Simulation summary

CdHg3Zn2S6 [P3m1] by GGA-PBEsol → Voigt–Reuss–Hill shear modulus 19.80 GPa, E_Hill 53.87 GPa, C11 87.06 GPa, C12 50.87 GPa, C13 47.76 GPa
tetragonal strontium molybdate, under biaxial strain of +0.75% in the (001) plane by r²SCAN → frequency of the lowest Γ-point optical mode (negative values denote imaginary frequencies) 98.90 1/cm, average high-frequency dielectric constant 3.441, orientationally averaged refractive index in the long-wavelength limit 1.855, extraordinary minus ordinary refractive index 0.000 [lab value: unstrained SrMoO4 (scheelite, I41/a): refractive index = 1.94 (single crystal)]